Compound, Symmetry, System, expt., Method, Remark, Electron affinity (EA) [eV]
BN, "P-6m2, No. 187", "two-dimensional crystal, 1 layer thick", "BN (cubic, F-43m): electron affinity -0.3 eV", optB88-vdW, -, 1.48
N4Si3, -, "film with its surfaces parallel to the (0001) planes, ~7 Å thick", -, DFT (PBE), -, 3.88
GeSb2Te4, "R3m, No. 160", "two-dimensional crystal, 1 layer thick", -, HSE06 hybrid DFT, doubtful, 4.13
Ga3InN4, "Cm, No. 8", "(0 1 0) face, thickness t = 8.2 Å", -, DFT (PBEsol), -, 4.50
LiNaSe, "F-43m, No. 216", "(1 1 0) face, thickness t = 4.6 Å", -, SCAN, "doubtful: the cells may differ in a second way, such as a distortion that only some of them made, so their differences needn't come from the stated change", 1.63
CdO2Zn, "Pmc21, No. 26", "(0 1 0) face, thickness t = 12.0 Å", -, DFT-LDA, -, 5.56
B2NP, "R3m, No. 160", "(11-20) face, thickness t = 7.3 Å", -, HSE06 hybrid DFT, -, 4.40
CdI2-type HfS2, -, "two-dimensional crystal, 3-layer", -, DFT-LDA, -, 5.51
PbSe, -, "film with its surfaces parallel to the (001) planes, ~9 Å thick", -, revPBE, -, 3.51
rock-salt NSc, -, "(0 0 1) face, thickness t = 4.5 Å", -, r2SCAN meta-GGA, -, 2.59
CdMg2O6Zn3, "P31m, No. 157", "(10-10) face, thickness t = 5.0 Å", -, DFT (PBEsol), -, 3.95
O2Ti(B), "C2/m, No. 12", "(1 1 0) face, thickness t = 10.7 Å", "TiO2 (phase not stated): electron affinity 4.8 eV (single crystal, (110) face, derived from measured work function minus bulk Fermi level depth, UPS and conductivity)", DFT (PBEsol), -, 4.56
wurtzite AlAs, "P63mc, No. 186", "(11-20) face, thickness t = 10.0 Å", "AlAs (zincblende, F-43m): electron affinity 3.51 eV (298 K)", DFT (PBEsol), -, 3.98
ε-GaTe, P-6m2, "sheet, 1 layer", -, optB86b-vdW, -, 3.92
SiSn, "Pmma, No. 51", "(1 0 0) face, H-terminated 12.4 Å slab", -, HSE06 hybrid DFT, -, 3.39
HgMgTe3Zn, "Imm2, No. 44", "(1 0 0) face, thickness t = 11.2 Å", -, DFT (PBEsol), -, 4.01
MgO, F-43m, "(110) surface, 9.8 Å film", MgO (Fm-3m): electron affinity 0.85 eV, DFT (PBE), -, 2.69
CdF4Mg, "Cmmm, No. 65", "(1 0 0) face, thickness t = 7.0 Å", -, DFT (PBEsol), -, 4.71
GaIn3As4, R3m, "(11-20) surface, 8.6 Å film", -, HSE06+D3(BJ)-ATM, -, 3.89
In4GaP5, Imm2, "(100) surface, 4.1 Å film", -, HSE06@PBE, -, 3.46
O4Pb3Sn, "Pm, No. 6", "two-dimensional crystal, 2-layer", -, HSE06@PBE, doubtful, 3.16
O4TiZr, "Pmn21, No. 31", "(1 0 0) face, thickness t = 5.8 Å", -, DFT (PBEsol), -, 3.44
As2Cd2O7, -, "film with its surfaces parallel to the (110) planes, ~11 Å thick", -, PBEsol+D3(BJ), -, 5.26
HfSiC2, P3m1, "(11-20) surface, 8.3 Å film", -, HSE06@PBE, -, 2.16